Hf4MnGa in P4/mcc by DFT-LDA -> density of states within about 0.4 eV of the Fermi level 1.209 states/eV per atom
CaCdAs in C2/m by DFT (PBEsol) -> lowest optical phonon at the zone centre (negative if imaginary) 67.42 cm⁻¹, mean electronic relative permittivity 12.51, long-wavelength refractive index (mean over directions) 3.536